At the r2SCAN level, RbLiBaCaH6 (space group F-43m) shows an energy above the lowest-energy combination of other phases of 77 meV per atom. According to r2SCAN, Li1 Mg1 Na3 O12 S3 (space group Ia-3) has an energy above the lowest-energy combination of other phases of 35 meV per atom. According to r²SCAN+rVV10, aluminum antimonate (space group P2_12_12) has an energy above the lowest-energy combination of other phases of 30 meV per atom. According to r2SCAN, Ag1 Ba11 Lu23 O48 Sr1 (space group P1) has an energy above the lowest-energy combination of other phases of 59 meV per atom.